ZrSnGe2O7 (C2) by DFT-r2SCAN => nearest-neighbour Ge–O distance 1.75 Å, nearest-neighbour Zr–O distance 2.05 Å, nearest-neighbour Sn–O distance 2.23 Å
Mo9Ni7P6 (P-1) by DFT-r2SCAN => nearest-neighbour Ni–P distance 2.17 Å, nearest-neighbour Mo–P distance 2.43 Å
CaGaSnH (P3m1, No. 156) by DFT-r2SCAN => nearest-neighbour Ga–H distance 1.70 Å, nearest-neighbour Ca–H distance 2.52 Å, nearest-neighbour Ga–Sn distance 2.64 Å
NaHg₂F₆ (C2/m, No. 12) by r2SCAN+rVV10 => nearest-neighbour Hg–F distance 2.02 Å, nearest-neighbour Na–F distance 2.19 Å
LaHf₂CuP₄ (Cmcm, No. 63) by DFT-r2SCAN => nearest-neighbour Cu–P distance 2.27 Å, nearest-neighbour Hf–P distance 2.60 Å, nearest-neighbour La–P distance 2.89 Å
YTi₄Ir₅ (P4/mmm, No. 123) by DFT-r2SCAN => nearest-neighbour Ti–Ir distance 2.60 Å, nearest-neighbour Y–Ir distance 3.09 Å
Sr2VWO6 (Fm-3m) by r2SCAN+U => nearest-neighbour W–O distance 1.93 Å, nearest-neighbour V–O distance 2.04 Å, nearest-neighbour Sr–O distance 2.80 Å
Ta₂Se₉ (C2/c, No. 15) by r2SCAN+rVV10 => minimum Se–Se interatomic distance 2.33 Å, nearest-neighbour Ta–Se distance 2.63 Å
HfIr₂Al₃ (Pmc2₁, No. 26) by DFT-r2SCAN => nearest-neighbour Ir–Al distance 2.52 Å, nearest-neighbour Hf–Ir distance 2.73 Å
VCo₂Ni₅ (Fmm2, No. 42) by DFT-r2SCAN => minimum Ni–Ni interatomic distance 2.43 Å, minimum Co–Co interatomic distance 2.45 Å, nearest-neighbour V–Ni distance 2.45 Å
MgPaSbO₆ (P-31c, No. 163) by DFT-r2SCAN => nearest-neighbour Sb–O distance 1.98 Å, nearest-neighbour Mg–O distance 2.08 Å, nearest-neighbour Pa–O distance 2.20 Å
Ba₂ZnSnTe₅ (Cmc2₁, No. 36) by r2SCAN+rVV10 => nearest-neighbour Zn–Te distance 2.54 Å, nearest-neighbour Sn–Te distance 2.89 Å, nearest-neighbour Ba–Te distance 3.43 Å
strontium zincate (Pna2₁, No. 33) by DFT-r2SCAN => nearest-neighbour Zn–O distance 1.95 Å, nearest-neighbour Sr–O distance 2.36 Å
K4Tb3ErSe8 (R-3m) by r2SCAN+rVV10 => nearest-neighbour Er–Se distance 2.86 Å, nearest-neighbour Tb–Se distance 2.88 Å, nearest-neighbour K–Se distance 3.26 Å
Cu₂Pd₃O₈ (C2/m, No. 12) by DFT-r2SCAN => nearest-neighbour Pd–O distance 1.96 Å, nearest-neighbour Cu–O distance 1.99 Å
Pb4LuSb3O13 (R3m) by DFT-r2SCAN => nearest-neighbour Sb–O distance 1.94 Å, nearest-neighbour Lu–O distance 2.18 Å, nearest-neighbour Pb–O distance 2.28 Å